First-principles data

According to HISS, v_O in wurtzite beryllium monoxide [P6_3mc] (net spin 0 μB at charge 0 and 1 μB at charge -1) (remark: one charge is never the lowest (negative U); such values missed their lab check) has a vertical photoionization energy for electron emission from charge state -1 of 3.21 eV and an Eem for hole capture at q = -1 (vertical, if radiative) of 7.63 eV. At the DD-r2SCAN level, Al_Ti in rutile titanium(IV) oxide [P4_2/mnm] (net spin 1 μB at charge 0 and 0 μB at charge -1) (remark: depends on the cell's size; the host also self-traps holes; such values missed their lab check) shows a vertical optical transition energy for hole ionization at q = 0 of 1.86 eV. At the HISS level, H_i in 2H-tungsten(IV) sulfide (net spin 0 μB at charge +1 and 1 μB at charge 0, in a metastable form at charge +1) (remark: such values missed their lab check) shows a vertical photoionization energy for electron emission from charge state 0 of 1.42 eV and an Eem for hole capture at q = 0 (vertical, if radiative) of 0.23 eV. According to HISS, As_Al in sapphire (aluminum(III) oxide) (net spin 0 μB at charge -2 and 1 μB at charge -3) (remark: one charge is never the lowest (negative U); such values missed their lab check) has a vertical photoionization energy for electron emission from charge state -3 of 3.26 eV and an Eem for hole capture at q = -3 (vertical, if radiative) of 6.19 eV.